[r2SCAN+rVV10, harmonic] monoclinic Sr(OH)F (strontium hydroxyfluoride) [Cm]: lowest Γ-point optical phonon frequency (r2SCAN, negative if imaginary) = 46 cm^-1, ω_max(Γ) (r2SCAN, no LO-TO splitting) = 3851 cm^-1, min. cell-doubling phonon freq. (r2SCAN, imaginary as negative) = -47 cm^-1, largest imaginary phonon frequency (r2SCAN, given as negative, 0 if none) = -47 cm^-1, highest phonon frequency calculated with r2SCAN = 3852 cm^-1
[r2SCAN, harmonic] CsCl-type YTl [Pm-3m]: lowest Γ-point optical phonon frequency (r2SCAN, negative if imaginary) = 98 cm^-1, ω_max(Γ) (r2SCAN, no LO-TO splitting) = 98 cm^-1, min. cell-doubling phonon freq. (r2SCAN, imaginary as negative) = 46 cm^-1, largest imaginary phonon frequency (r2SCAN, given as negative, 0 if none) = 0 cm^-1, highest phonon frequency calculated with r2SCAN = 162 cm^-1, r2SCAN phonon frequency averaged over all modes = 87 cm^-1
[r2SCAN+rVV10, harmonic] orthorhombic RbBi2IF6 [Cmmm]: lowest Γ-point optical phonon frequency (r2SCAN, negative if imaginary) = 35 cm^-1, ω_max(Γ) (r2SCAN, no LO-TO splitting) = 404 cm^-1, min. cell-doubling phonon freq. (r2SCAN, imaginary as negative) = -52 cm^-1, largest imaginary phonon frequency (r2SCAN, given as negative, 0 if none) = -52 cm^-1, highest phonon frequency calculated with r2SCAN = 465 cm^-1
[r2SCAN, harmonic] tetragonal potassium rhodium phosphide KRh2P2 [I4/mmm]: lowest Γ-point optical phonon frequency (r2SCAN, negative if imaginary) = 97 cm^-1, ω_max(Γ) (r2SCAN, no LO-TO splitting) = 392 cm^-1, min. cell-doubling phonon freq. (r2SCAN, imaginary as negative) = 33 cm^-1, largest imaginary phonon frequency (r2SCAN, given as negative, 0 if none) = 0 cm^-1, highest phonon frequency calculated with r2SCAN = 392 cm^-1, r2SCAN phonon frequency averaged over all modes = 214 cm^-1
[r2SCAN, harmonic] tetragonal Ra2AcSbO6 [I4/m]: lowest Γ-point optical phonon frequency (r2SCAN, negative if imaginary) = -2 cm^-1, ω_max(Γ) (r2SCAN, no LO-TO splitting) = 709 cm^-1, min. cell-doubling phonon freq. (r2SCAN, imaginary as negative) = 45 cm^-1, highest phonon frequency calculated with r2SCAN = 709 cm^-1
[harmonic phonons (r2SCAN+rVV10, with PBEsol's Born charges)] tetragonal rubidium sodium gadolinium chloride Rb2NaGdCl6 [I4/m]: lowest Γ-point optical phonon frequency (r2SCAN, negative if imaginary) = 18 cm^-1, ω_max(Γ) (r2SCAN, no LO-TO splitting) = 285 cm^-1, min. cell-doubling phonon freq. (r2SCAN, imaginary as negative) = 12 cm^-1, largest imaginary phonon frequency (r2SCAN, given as negative, 0 if none) = 0 cm^-1, highest phonon frequency calculated with r2SCAN = 293 cm^-1, r2SCAN phonon frequency averaged over all modes = 123 cm^-1
[r2SCAN, harmonic] hexagonal potassium aluminum niobium oxide K2AlNbO5 [P-6m2]: lowest Γ-point optical phonon frequency (r2SCAN, negative if imaginary) = 48 cm^-1, ω_max(Γ) (r2SCAN, no LO-TO splitting) = 1001 cm^-1, min. cell-doubling phonon freq. (r2SCAN, imaginary as negative) = -26 cm^-1, largest imaginary phonon frequency (r2SCAN, given as negative, 0 if none) = -26 cm^-1, highest phonon frequency calculated with r2SCAN = 1040 cm^-1